Computed values

Cu2Si (P-62m) / PET-MAD-S 1.6 (machine-learned potential) / shear modulus (Hill average): 37.75 GPa / Young's modulus (Hill average): 103.1 GPa / elastic constant C11: 222.1 GPa / elastic constant C12: 105.6 GPa / elastic constant C13: 86.66 GPa / elastic constant C33: 170.1 GPa
gamma-GaSe (R3m), Re substituting for Ga (site 2 of 2), 12.5% Re / rVV10 (remark: doubtful: the moment doesn't fit the electron count, so bands are partly filled on this k-mesh) / net spin moment of the cell: 1.125 μB / largest spin moment on one atom: 0.620 μB
Al4CuMo (I4/mmm), neutral v_Cu, supercell of 24 atoms / MVS / density of states within about 0.4 eV of the Fermi level: 0.146 states/eV per atom
Nb2FeRh9 (P4/mmm), Pt substituting for Fe, 1 in 4 / DFT (PBEsol) / density of states within about 0.4 eV of the Fermi level: 0.838 states/eV per atom / spin polarisation near the Fermi level: 4.85 % / net spin moment of the cell: 10.37 μB / largest spin moment on one atom: 3.042 μB
ScIBr (P21/m) / r2SCAN+D3(BJ)+SOC / density of states within about 0.4 eV of the Fermi level: 0.720 states/eV per atom
PdAgCu4Sn2 (Pm), neutral Sn vacancy (site 2 of 2), 32-atom cell, from the pure elements / DFT (PBEsol) / formation energy: 2.01 eV
In2Pd2ZnAu (Cm) / DFT (PBEsol) / calculated band gap: 0.00 eV
ZnHgCd3S5 (P1), neutral v_Cd (site 3 of 3), 30-atom cell, chemical potentials of the pure elements / DFT (r2SCAN) / formation energy: 4.36 eV
Li8Ca2AsP3 (Pm) / DFT (LDA) (remark: doubtful: it includes the strain energy of another functional's geometry) / formation energy: -0.92 eV per atom
Nb2ZrHfSi2 (I4mm), Ge_Si (next to 4 Hf, 4 Nb and 1 Zr), 1 in every 10 substituted / r2SCAN+SOC / density of states within about 0.4 eV of the Fermi level: 0.467 states/eV per atom
CuGe2P3 (Cc), B_Ge (site 1 of 2), 1 in every 12 substituted / hybrid DFT (HSE06) / calculated widest gap near the Fermi level: 0.588 eV / calculated gap between filled and empty levels: 0.000 eV [experiment: undoped CuGe2P3 (phase not stated): band gap 0.9 eV (298 K)]
U2AsN2 (P-3m1), neutral v_N, supercell of 30 atoms / HISS / net spin moment of the cell: 21 μB / largest spin moment on one atom: 1.648 μB